Computed values

compound & symmetry & case & functional & result \\
\hline
CaRu$_{2}$SiGe & I4mm, #107 & - & r2SCAN & average DOS within approximately ±0.4 eV of the Fermi level 0.411 states/eV per atom \\
Ir2SnGe & P-3m1 & 4 + 4 superlattice & r2SCAN & average DOS within approximately ±0.4 eV of the Fermi level 0.366 states/eV per atom \\
RaN$_{2}$ & C2/c, #15 & - & r2SCAN & average DOS within approximately ±0.4 eV of the Fermi level 0.582 states/eV per atom \\
TaNbFe4Pt2 & P4/mmm & 1 + 1 superlattice & vdW-DF & average DOS within approximately ±0.4 eV of the Fermi level 0.810 states/eV per atom; spin polarisation in the vicinity of the Fermi level -56.71 %; largest single-site spin moment (m$_{max}$) 1.675 Bohr magnetons \\